{"compound": "zinc-blende InP", "space_group": "F-43m", "system": "vacancy of In next to a vacancy of P, charge -1, spin 1/2, about C3v symmetry, nucleus: P with 3 In at 2.51 to 2.53 Å, 4.83 Å from the atom with the most spin, mean of 3 alike", "method": "r2SCAN on HSE06 geometries", "remark": "this charge is never the stable one; the isotropic part lacks core polarization", "³¹P isotropic hyperfine interaction a_iso [MHz]": 3.10, "³¹P anisotropic hyperfine coupling constant b (A∥ = a + 2b) [MHz]": 0.99}
{"compound": "zincblende gallium phosphide", "space_group": "F4̄3m, #216", "system": "phosphorus vacancy (VP), charge -2, spin 1/2, about C2 symmetry, nucleus: P with 4 Ga at 2.34 to 2.41 Å, 2.41 Å from the atom with the most spin, mean of 2 alike", "method": "r2SCAN on HSE06 geometries", "remark": "this charge is never the stable one; the isotropic part lacks core polarization", "³¹P isotropic hyperfine interaction a_iso [MHz]": 85.9, "³¹P anisotropic hyperfine coupling constant b (A∥ = a + 2b) [MHz]": 10.2}
{"compound": "beta-silicon nitride", "system": "complex of phosphorus incorporated on the silicon sublattice and phosphorus incorporated on the silicon sublattice (PSi–PSi), charge -1, spin 1/2, about C1 symmetry, nucleus: P with 4 N at 1.54 to 1.70 Å, part of the defect, 4.57 Å from the atom with the most spin", "method": "PBEsol on HSE06 geometries", "remark": "this charge is never the stable one; the isotropic part lacks core polarization; in a test radical the isotropic part was over 25% off the all-electron value", "³¹P isotropic hyperfine interaction a_iso [MHz]": -0.32, "³¹P anisotropic hyperfine coupling constant b (A∥ = a + 2b) [MHz]": 0.26}